1. intermetallic MnPt7 (I4/mmm), uniaxial strain ∥ [110]: +1.5%, transverse dimensions constant: N12 magnetic moment per atom 0.59 μB/atom
2. Ca3Ni2In7 (Cmmm): DFT (PBE) magnetic moment per atom 0.00 μB/atom
3. intermetallic TiFe2Al (P4/mmm): DFT-LDA magnetic moment per atom 0.00 μB/atom [observed: TiFe2Al (phase not stated): saturation moment per atom = 0.0275 μB (4.2 K)]
4. plutonium triiodide (P6_3/m): LDA+U magnetic moment per atom 1.25 μB/atom